an isolated neutral Ge–Ru atom pair (zero of energy at infinitely separated atoms, lowest electronic state obtained) was studied in scalar-relativistic PBE0 (remark: not checked against measurements), where its interaction energy (0.3 Å apart) equals 8831.1 eV, its interaction energy (0.35 Å apart) equals 5909.8 eV, its interaction energy (0.4 Å apart) equals 4101.9 eV, its interaction energy (0.45 Å apart) equals 2963.6 eV, its interaction energy (0.5 Å apart) equals 2145.7 eV and its interaction energy (0.6 Å apart) equals 1124.0 eV.

Within scalar-relativistic ωB97M-V, an isolated neutral Cd–Ba atom pair (zero of energy at infinitely separated atoms, lowest electronic state obtained) (remark: not checked against measurements) is found to have an interaction energy (1.4 Å apart) of 58.19 eV, an interaction energy (1.5 Å apart) of 40.71 eV, an interaction energy (1.6 Å apart) of 28.87 eV, an interaction energy (1.8 Å apart) of 15.07 eV, an interaction energy (2 Å apart) of 8.282 eV and an interaction energy (2.2 Å apart) of 4.797 eV.

Within scalar-relativistic Hartree-Fock, an isolated neutral Tc–Ag atom pair (zero of energy at infinitely separated atoms, lowest electronic state obtained) (remark: not checked against measurements) is found to have an interaction energy (0.35 Å apart) of 8115.7 eV, an interaction energy (0.4 Å apart) of 5566.8 eV, an interaction energy (0.45 Å apart) of 3959.0 eV, an interaction energy (0.5 Å apart) of 2914.0 eV, an interaction energy (0.6 Å apart) of 1672.2 eV and an interaction energy (0.7 Å apart) of 978.1 eV.

an isolated Ne⁰–Ne⁰ atom pair (zero of energy at infinitely separated atoms, lowest electronic state obtained) was studied in scalar-relativistic MP2 (remark: the same calculation in r2SCAN missed its lab check on noble gases' repulsion below 80 eV), where its interaction energy (2.4 Å apart) equals 0.048 eV and its interaction energy (2.6 Å apart) equals 0.015 eV.

Within scalar-relativistic CCSD(T), an isolated neutral Na–Sr atom pair (zero of energy at infinitely separated atoms, lowest electronic state obtained) (remark: not checked against measurements) is found to have an interaction energy (3.5 Å apart) of -0.099 eV.

an isolated pair of neutral Be and Ge atoms (lowest electronic state found, relative to the separate atoms) was studied in scalar-relativistic Hartree-Fock (remark: not checked against measurements), where its interaction energy (0.8 Å apart) equals 64.10 eV, its interaction energy (0.9 Å apart) equals 42.56 eV, its interaction energy (1 Å apart) equals 29.39 eV, its interaction energy (1.1 Å apart) equals 20.55 eV, its interaction energy (1.2 Å apart) equals 14.36 eV and its interaction energy (1.3 Å apart) equals 9.938 eV.

Within scalar-relativistic LDA, an isolated neutral Cl–Mo atom pair (zero of energy at infinitely separated atoms, lowest electronic state obtained) (remark: not checked against measurements) is found to have an interaction energy (1.2 Å apart) of 44.59 eV, an interaction energy (1.3 Å apart) of 27.39 eV, an interaction energy (1.4 Å apart) of 16.32 eV, an interaction energy (1.5 Å apart) of 8.872 eV, an interaction energy (1.6 Å apart) of 3.943 eV and an interaction energy (1.8 Å apart) of -1.748 eV.

an isolated neutral C–Sn atom pair (zero of energy at infinitely separated atoms, lowest electronic state obtained) was studied in scalar-relativistic ωB97M-V (remark: not checked against measurements), where its interaction energy (0.45 Å apart) equals 863.2 eV, its interaction energy (0.5 Å apart) equals 644.2 eV, its interaction energy (0.6 Å apart) equals 362.4 eV, its interaction energy (0.7 Å apart) equals 209.9 eV, its interaction energy (0.8 Å apart) equals 126.2 eV and its interaction energy (0.9 Å apart) equals 78.17 eV.

an isolated neutral V–Zr atom pair (zero of energy at infinitely separated atoms, lowest electronic state obtained) was studied in scalar-relativistic Hartree-Fock (remark: not checked against measurements), where its interaction energy (0.25 Å apart) equals 9571.1 eV, its interaction energy (0.3 Å apart) equals 6355.7 eV, its interaction energy (0.35 Å apart) equals 4286.2 eV, its interaction energy (0.4 Å apart) equals 2955.8 eV, its interaction energy (0.45 Å apart) equals 2121.2 eV and its interaction energy (0.5 Å apart) equals 1562.6 eV.

an isolated neutral He–Ta atom pair (zero of energy at infinitely separated atoms, lowest electronic state obtained) was studied in scalar-relativistic ωB97M-V (remark: not checked against measurements; lacks spin-orbit coupling, which matters here), where its interaction energy (0.6 Å apart) equals 140.7 eV, its interaction energy (0.7 Å apart) equals 84.05 eV, its interaction energy (0.8 Å apart) equals 52.37 eV, its interaction energy (0.9 Å apart) equals 33.41 eV, its interaction energy (1 Å apart) equals 21.38 eV and its interaction energy (1.1 Å apart) equals 13.63 eV.

an isolated neutral Ge–Hf atom pair (zero of energy at infinitely separated atoms, lowest electronic state obtained) was studied in scalar-relativistic r2SCAN (remark: not checked against measurements), where its interaction energy (0.8 Å apart) equals 459.7 eV and its interaction energy (0.9 Å apart) equals 279.0 eV.

Within scalar-relativistic PBE0, an isolated neutral Br–Ag atom pair (zero of energy at infinitely separated atoms, lowest electronic state obtained) (remark: not checked against measurements) is found to have an interaction energy (0.7 Å apart) of 798.8 eV, an interaction energy (0.8 Å apart) of 491.7 eV, an interaction energy (0.9 Å apart) of 300.3 eV, an interaction energy (1 Å apart) of 183.3 eV, an interaction energy (1.1 Å apart) of 113.3 eV and an interaction energy (1.2 Å apart) of 70.99 eV.